Computed values

Within PBEsol on HSE06 geometries, Os on Sn's site in rutile SnO2 (space group P42/mnm) (charge +1, spin 3/2, about D2h symmetry, nucleus: Os with 6 O at 1.96 to 1.98 Å, part of the defect and with the most spin) (remark: transition-metal guests' couplings missed their lab check; the orbital term is left out, and may be large; the isotropic part lacks core polarization) is found to have an axial part b of the ¹⁸⁹Os hyperfine interaction (A∥ = a_iso + 2b) of 3.07 MHz.
An osmium-for-zirconium substitution (Os(Zr)) in baddeleyite (zirconium(IV) oxide) (charge +2, spin 1, about C1 symmetry, nucleus: Os with 7 O at 1.88 to 2.10 Å, part of the defect and with the most spin) was studied in r²SCAN on HSE06 geometries (remark: transition-metal guests' couplings missed their lab check; the orbital term is left out, and may be large; the isotropic part lacks core polarization; in a test radical the isotropic part was over 25% off the all-electron value), where its axial part b of the ¹⁸⁹Os hyperfine interaction (A∥ = a_iso + 2b) equals 20.4 MHz.